Calculated properties

We ran r2SCAN+rVV10 on orthorhombic ordered ZnTe0.8S0.2 (#44) and found that its G-modulus is 27 GPa and its elastic modulus is 69 GPa.

We ran r2SCAN meta-GGA on NiIn2 (I4/mmm) and found that its G-modulus is 50 GPa and its elastic modulus is 127 GPa.

When distorted 1T-NbTe2 is calculated with r2SCAN+D4, the G-modulus is 24 GPa and the elastic modulus is 60 GPa.

We ran r2SCAN+rVV10 on Sr2AuZn (Amm2) and found that its G-modulus is 14 GPa and its elastic modulus is 37 GPa.

When orthorhombic NbTiO4 (#65) is calculated with r2SCAN meta-GGA, the G-modulus is 101 GPa and the elastic modulus is 264 GPa.

We ran r2SCAN+D4 on trigonal Sc2C (#164) and found that its G-modulus is 35 GPa and its elastic modulus is 92 GPa.

We ran r2SCAN+U on trigonal V7Ga8YO24 (#164) and found that its G-modulus is 85 GPa and its elastic modulus is 225 GPa.

When rhombohedral Cu3Ni6Co2 (#166) is calculated with r2SCAN meta-GGA, the G-modulus is 89 GPa and the elastic modulus is 234 GPa.

We ran r2SCAN meta-GGA on orthorhombic Ti3AsN (#63) and found that its G-modulus is 103 GPa and its elastic modulus is 262 GPa.

We ran r2SCAN meta-GGA on monoclinic Nb8InGd7O32 (#5) and found that its G-modulus is 57 GPa and its elastic modulus is 151 GPa.

When C40 VGe2 (#181) is calculated with r2SCAN meta-GGA, the G-modulus is 114 GPa and the elastic modulus is 271 GPa.

When tetragonal Ni2Mg4La (#136) is calculated with r2SCAN meta-GGA, the G-modulus is 22 GPa and the elastic modulus is 59 GPa.